Computed values

Ag3MnSc3Se8 in R-3m
functional: r2SCAN
bulk modulus B0: 59 GPa

Ag2CuFeF7 in C2/c
functional: r2SCAN+U
calculated energy band gap: 1.73 eV

Sn3AsS6 in P21/m
functional: r2SCAN+rVV10
Sn 5s electron count per atom (filled states): 1.5
centroid of the occupied Sn 5s PDOS (EF = 0): -6.92 eV
Sn 5p electron count per atom (filled states): 1.9
As 4s electron count per atom (filled states): 1.9
centroid of the occupied As 4s PDOS (EF = 0): -11.03 eV
As 4p electron count per atom (filled states): 2.7

LaAt3 in Cmcm
functional: r2SCAN+rVV10 shifted to the HSE06 gap
calculated onset energy in excess of the band gap Eg: 0.59 eV
absorption threshold for vertical transitions at α = 10 μm⁻¹: 3.18 eV
direct optical absorption coefficient α at λ = 589 nm: 0.00 per μm
photovoltaic efficiency limit of a 0.5 μm film from direct optical transitions: 7.1 %

CeCo4B4 in P42/nmc
functional: r2SCAN
θCW: 278 K

NaWBr6 in C2/c
functional: r2SCAN+U+rVV10
effective mass of holes at 2° to the c-axis: 2.2 m₀
b-axis hole effective mass: 3.0 m₀
mh at 2° to the (100) plane normal: 15 m₀

AgMnF4 in I41md
functional: r2SCAN + spin-orbit coupling
anisotropy constant K: -0.69 MJ/m³
MCA energy: -0.37 meV per magnetic atom
spin contribution to the magnetization: 0.54 T

Ta2NbRh9 in P4/mmm
functional: r2SCAN
tantalum electric field gradient (Vzz): -0.32 ×10²¹ V/m²
asymmetry parameter of the electric field gradient at Ta: 0.00
modulus of the tantalum nuclear quadrupole coupling e²Qq/h: 24.2 MHz
highest pure quadrupole resonance frequency of tantalum: 5.18 MHz
niobium electric field gradient (Vzz): 0.32 ×10²¹ V/m²
asymmetry parameter of the electric field gradient at Nb: 0.00

lorenzenite (Na2Ti2Si2O9)
functional: r2SCAN
mean Bader charge on sodium atoms: 0.89 e
mean Bader charge on titanium atoms: 2.36 e
mean Bader charge on silicon atoms: 3.33 e
mean Bader charge on oxygen atoms: -1.46 e

Nb4NiP in P4/mcc
functional: r2SCAN
optical absorption per unit volume of a small spherical particle in water between 400 and 700 nm: 11 μm²/μm³
optical absorption per unit volume of a small spherical particle in water between 700 and 1350 nm: 3.1 μm²/μm³

ScPd5Al4 in P4/mmm
functional: r2SCAN
unscreened Drude plasma frequency ħω_p: 6.54 eV
minimum Drude plasma frequency over polarization directions: 5.37 eV
position of the lowest plasmon resonance: 16.93 eV
localized surface plasmon resonance quality factor −ε1/ε2 at 633 nm: 1.2
solar absorptivity of the opaque material: 32 %
visible transmittance T_vis at a film thickness of 10 nm: 55 %

Ba2PtH6 in Cmce
functional: r2SCAN
elastic constant C11: 60.6 GPa
elastic constant C12: 25.7 GPa
elastic constant C13: 25.7 GPa
elastic constant C22: 63.2 GPa
elastic constant C23: 30.8 GPa
elastic constant C33: 63.2 GPa

NdCr2Si2 in I4/mmm
functional: r2SCAN
ΔEf: -0.55 eV atom⁻¹

Hf3CuAu2Zn3 in P-62m
functional: r2SCAN
atomic volume: 17.1 Å³ per atom

RbCoNp2S4 in Cmcm
functional: r2SCAN
magnitude of ms(Co) with SOC: 1.81 Bohr magnetons
magnitude of ms(Np) with SOC: 3.46 Bohr magnetons
net spin moment μS from a spin-orbit calculation: 5.75 μB per formula unit

LaPt2Ga2 in I4/mmm
functional: r2SCAN
electronic DOS at the Fermi energy: 0.61 per eV per atom